{"compound": "OsO2(110) (rutile type)/Sr(111) interface", "method": "r2SCAN+rVV10", "remark": "this method failed its lab check", "work of interfacial separation per unit area [J m⁻²]": 2.93, "effective work of adhesion min(W_sep, 2γ_metal) [J m⁻²]": 0.86, "Young's contact angle [degrees]": 0}
{"compound": "Ge in place of Si at the interface of PtSi(001) on Si(001)", "system": "0.84×10¹⁴ per cm²", "method": "HSE06", "remark": "an idealized interface; the same calculation in r2SCAN failed its lab check", "E(Si site, interior of Si) − E(main interface site) [eV]": 0.14, "dopant energy on the Si lattice site in the third Si atomic layer from the interface, relative to the primary interface site [eV]": 0.08, "relative energy (Si site in the 2nd Si atomic layer vs. main interface site) [eV]": 0.03, "total energy with the impurity replacing Si in the first atomic layer of Si minus that with it at the main interface site [eV]": 0.00, "dopant energy on the Si sublattice deep inside PtSi, relative to the primary interface site [eV]": 0.55}